Simulation summary

At the r2SCAN level, Pd_Cu at the (211) twin boundary in θ-CuAl$_2$ (Γ = 1/0.74 atoms/nm²) (remark: not checked against measurements) shows an impurity segregation energy at the most favourable site with respect to a substitutional lattice site in bulk CuAl$_2$ (negative = exothermic) of -0.17 eV.